Simulation summary

We ran HSEsol on a neutral Ca-on-Au antisite in CaPtAuAl2 in P4/nmm (30-atom cell) and found that its density of electronic states g(E) within roughly 0.4 eV on either side of the Fermi level is 0.422 states/eV per atom.
When MnFe2Al in F-43m, No. 216 is calculated with rMS-RPBEl, the density of electronic states g(E) within roughly 0.4 eV on either side of the Fermi level is 1.123 states/eV per atom, the spin polarisation of the electronic states near the Fermi level is 8.34 % and the largest atomic spin magnetic moment is 3.092 μB.
When In4Ga3P7 in R3m, No. 160 is calculated with r2SCAN+rVV10, the theoretical largest eigenvalue gap in the neighborhood of the Fermi level is 1.068 eV and the theoretical electronic gap between occupied and empty levels is 1.068 eV.
When Ag7In3 in C2/m is calculated with GGA-PBEsol, the density of electronic states g(E) within roughly 0.4 eV on either side of the Fermi level is 0.275 states/eV per atom.
When a neutral Pt vacancy defect in Pt3Pd3Ge2Si in P3, No. 143 (supercell of 27 atoms) is calculated with HSE, the density of electronic states g(E) within roughly 0.4 eV on either side of the Fermi level is 0.178 states/eV per atom.
When ordered PuSe0.75S0.25 in Pm-3m, No. 221 is calculated with MACE-MPA-0 (machine-learned potential), the bulk modulus B_0 is 66 GPa.
We ran r²SCAN on Pd9Al2Bi in P4/mmm, No. 123 and found that its density of electronic states g(E) within roughly 0.4 eV on either side of the Fermi level is 0.547 states/eV per atom.
We ran PBEsol+D3 on a neutral Te vacancy defect (next to 2 Cd and 2 Hg) in Cd2HgSeTe2 in Cm, No. 8 (36-atom host supercell, chemical potentials taken from the elemental phases) (remark: doubtful: it includes the strain energy of another functional's geometry) and found that its defect formation enthalpy ΔH_f is 2.5 eV.
When neutral antisite Se on the Cd sublattice (site 3 of 3) in ordered CdS0.8Se0.2 in R-3m, No. 166 (30-atom host supercell, chemical potentials taken from the elemental phases) is calculated with HSE (remark: doubtful: it includes the strain energy of another functional's geometry), the defect formation enthalpy ΔH_f is 2.4 eV.
We ran r2SCAN+SOC on a neutral In-on-Ga antisite (site 2 of 3) in InGa5Sb6 in R3 (24-atom cell, from the pure elements) (remark: doubtful: it includes the strain energy of another functional's geometry) and found that its defect formation enthalpy ΔH_f is 0.1 eV.
When the (110) surface of ordered Sr1.5Ca0.5Zn in P4mm, No. 99 (8.1 Å thin film) is calculated with HSE, the workfunction is 2.8 eV.
When the (11-20) surface of CaAlAsO in P6_3mc, No. 186 (3.9 Å thin film) is calculated with HSE, the ionisation energy is 5.3 eV.
When Al2TaNbO8 in P2 is calculated with r²SCAN, the average volume per atom is 10 Å^3/atom.
We ran GGA-PBEsol on a Cd substitutional on Fe (next to 8 Fe) in Fe11Si5 in Pm-3m, No. 221 (1 of 22 replaced) and found that its substitution energy is 2.5 eV.
We ran r²SCAN on Pd6MgIn in Cmmm, No. 65 and found that its average volume per atom is 16 Å^3/atom.
When HfTiCoIn in P4mm, No. 99 is calculated with PET-OMat-S (machine-learned potential), the minimum optical phonon frequency ω_min at the Γ point (imaginary modes negative) is 80.55 1/cm.